{"formula": "reaction Ru(cod)(CO)3* → Ru(cyclo[CCH2CH2CHCHCH2CH2CH])(CO)3* + H* on Ru(0001)", "case": "cod: 1,5-cyclooctadiene", "xc": "rev-vdW-DF2", "remark": "this method puts whole depositions too far uphill; a ligand is bound by another atom than usual", "reaction energy with each species adsorbed separately [eV]": -0.36}
{"formula": "CH₃C(C)(CH₃)NH₂(ads) → CH₃C(C)CH₃(ads) + NH₂(ads) on Mo(110)", "xc": "rev-vdW-DF2", "remark": "not checked against measurements", "reaction energy with each species adsorbed separately [eV]": -0.61}
{"formula": "CH₂CC* + O* -> CHCC* + OH* on Ir (211)", "xc": "r2SCAN+rVV10//rev-vdW-DF2", "remark": "not checked against measurements", "reaction energy with each species adsorbed separately [eV]": 0.58}
{"formula": "amorphous SiO2 with 4.1 OH per nm²", "case": "reaction O-H* + HfCl4 → O-HfCl3* + HCl at a full inhibitor layer of trimethoxy(propyl)silane (bound by Si(nPr)(OMe)3 + H* → SiC5H13O2* + CH4O; 2.8 per nm²), less one molecule per cell,, 1.45 nm² cell", "xc": "rev-vdW-DF2//r2SCAN+rVV10", "remark": "not checked against measurements; one patch of a glass that a learned potential made; the slab has a lower form", "reaction energy from the separated reactants to the adsorbed products [eV]": -0.97}